Simulation summary

scalar-relativistic LDA run on free pair of neutral magnesium and platinum atoms, lowest-energy electronic solution found, vs. two non-interacting atoms (remark: not checked against measurements) finished: V(r = 0.25 Å) = 8832.9 eV, V(r = 0.3 Å) = 5643.5 eV, V(r = 0.35 Å) = 3790.2 eV, V(r = 0.4 Å) = 2645.6 eV, V(r = 0.45 Å) = 1889.6 eV, V(r = 0.5 Å) = 1370.6 eV
scalar-relativistic CCSD(T) run on free pair of neutral antimony and xenon atoms, lowest-energy electronic solution found, vs. two non-interacting atoms (remark: not checked against measurements) finished: V(r = 2.4 Å) = 3.033 eV, V(r = 2.6 Å) = 2.030 eV, V(r = 2.8 Å) = 1.483 eV, V(r = 3 Å) = 0.850 eV, V(r = 3.25 Å) = 0.408 eV, V(r = 3.5 Å) = 0.183 eV
scalar-relativistic MP2 run on free pair of neutral rubidium and cesium atoms, lowest-energy electronic solution found, vs. two non-interacting atoms (remark: not checked against measurements) finished: V(r = 0.4 Å) = 5489.9 eV, V(r = 0.45 Å) = 3914.4 eV, V(r = 0.5 Å) = 2901.9 eV, V(r = 0.6 Å) = 1698.9 eV, V(r = 0.7 Å) = 1017.2 eV, V(r = 0.8 Å) = 623.0 eV
scalar-relativistic Hartree-Fock run on free pair of neutral yttrium and zirconium atoms, lowest-energy electronic solution found, vs. two non-interacting atoms (remark: not checked against measurements) finished: V(r = 0.3 Å) = 9673.3 eV, V(r = 0.35 Å) = 6473.2 eV, V(r = 0.4 Å) = 4566.5 eV, V(r = 0.45 Å) = 3310.8 eV, V(r = 0.5 Å) = 2361.3 eV, V(r = 0.6 Å) = 1295.0 eV
scalar-relativistic LDA run on an isolated pair of neutral Ge and Re atoms, lowest electronic state found, relative to the separate atoms (remark: not checked against measurements) finished: V(r = 0.35 Å) = 8270.7 eV, V(r = 0.4 Å) = 5613.5 eV, V(r = 0.45 Å) = 3944.8 eV, V(r = 0.5 Å) = 2834.0 eV, V(r = 0.6 Å) = 1486.6 eV, V(r = 0.7 Å) = 812.4 eV
scalar-relativistic LDA run on free pair of neutral titanium and antimony atoms, lowest-energy electronic solution found, vs. two non-interacting atoms (remark: not checked against measurements) finished: V(r = 2 Å) = -1.524 eV, V(r = 2.2 Å) = -3.152 eV, V(r = 2.4 Å) = -3.466 eV
scalar-relativistic LDA run on free pair of neutral carbon and calcium atoms, lowest-energy electronic solution found, vs. two non-interacting atoms (remark: not checked against measurements) finished: V(r = 0.1 Å) = 8939.0 eV, V(r = 0.125 Å) = 6285.5 eV, V(r = 0.15 Å) = 4649.4 eV, V(r = 0.2 Å) = 2773.3 eV, V(r = 0.25 Å) = 1758.8 eV, V(r = 0.3 Å) = 1165.9 eV
scalar-relativistic Hartree-Fock run on free pair of neutral boron and strontium atoms, lowest-energy electronic solution found, vs. two non-interacting atoms (remark: not checked against measurements) finished: V(r = 0.9 Å) = 71.61 eV, V(r = 1 Å) = 46.53 eV, V(r = 1.1 Å) = 30.74 eV, V(r = 1.2 Å) = 20.91 eV, V(r = 1.3 Å) = 14.78 eV, V(r = 1.4 Å) = 10.86 eV
scalar-relativistic MP2 run on free pair of neutral lithium and copper atoms, lowest-energy electronic solution found, vs. two non-interacting atoms (remark: not checked against measurements) finished: V(r = 1.3 Å) = 3.211 eV, V(r = 1.4 Å) = 1.690 eV, V(r = 1.5 Å) = 0.593 eV, V(r = 1.6 Å) = -0.207 eV, V(r = 1.8 Å) = -1.192 eV
scalar-relativistic PBE0 run on an isolated pair of neutral Fe and In atoms, lowest electronic state found, relative to the separate atoms (remark: not checked against measurements) finished: V(r = 0.3 Å) = 8105.9 eV, V(r = 0.35 Å) = 5459.3 eV, V(r = 0.4 Å) = 3806.7 eV, V(r = 0.45 Å) = 2746.5 eV, V(r = 0.5 Å) = 2010.7 eV, V(r = 0.6 Å) = 1065.5 eV
scalar-relativistic PBE0 run on free pair of neutral boron and platinum atoms, lowest-energy electronic solution found, vs. two non-interacting atoms (remark: not checked against measurements) finished: V(r = 0.5 Å) = 613.0 eV, V(r = 0.6 Å) = 345.2 eV, V(r = 0.7 Å) = 200.8 eV
scalar-relativistic MP2 run on free pair of neutral neon and manganese atoms, lowest-energy electronic solution found, vs. two non-interacting atoms (remark: not checked against measurements) finished: V(r = 0.125 Å) = 12098.7 eV, V(r = 0.15 Å) = 8754.6 eV, V(r = 0.2 Å) = 4981.1 eV, V(r = 0.25 Å) = 3105.8 eV, V(r = 0.3 Å) = 2087.8 eV, V(r = 0.35 Å) = 1470.1 eV
scalar-relativistic CCSD(T) run on free pair of neutral phosphorus and cadmium atoms, lowest-energy electronic solution found, vs. two non-interacting atoms (remark: not checked against measurements; less sure, as one determinant describes the pair poorly) finished: V(r = 0.6 Å) = 774.3 eV
scalar-relativistic LDA run on free pair of neutral arsenic and iridium atoms, lowest-energy electronic solution found, vs. two non-interacting atoms (remark: not checked against measurements; lacks spin-orbit coupling, which matters here) finished: V(r = 1 Å) = 193.1 eV, V(r = 1.1 Å) = 119.0 eV, V(r = 1.2 Å) = 71.51 eV, V(r = 1.3 Å) = 41.65 eV, V(r = 1.4 Å) = 22.82 eV, V(r = 1.5 Å) = 10.92 eV
scalar-relativistic ωB97M-V run on free pair of neutral sulfur and iridium atoms, lowest-energy electronic solution found, vs. two non-interacting atoms (remark: not checked against measurements) finished: V(r = 0.7 Å) = 556.9 eV, V(r = 0.8 Å) = 337.6 eV, V(r = 0.9 Å) = 205.5 eV
scalar-relativistic CCSD(T) run on free pair of neutral helium and lithium atoms, lowest-energy electronic solution found, vs. two non-interacting atoms (remark: not checked against measurements) finished: V(r = 2 Å) = 0.255 eV, V(r = 2.2 Å) = 0.205 eV, V(r = 2.4 Å) = 0.162 eV, V(r = 2.6 Å) = 0.124 eV, V(r = 2.8 Å) = 0.092 eV, V(r = 3 Å) = 0.067 eV